{"formula": "HZO (HfZrO4)", "sg": "Pmmn, #59", "case": "(010) surface, 5.4 Å slab", "xc": "DFT-PBEsol", "remark": "doubtful: it includes the strain energy of another functional's geometry", "surface energy γ [J/m^2]": 1.87}
{"formula": "TlBiTe2", "sg": "R-3m", "case": "(11-20) surface, 4.5 Å film", "xc": "PET-OMat-S (machine-learned potential)", "surface energy γ [J/m^2]": 0.16}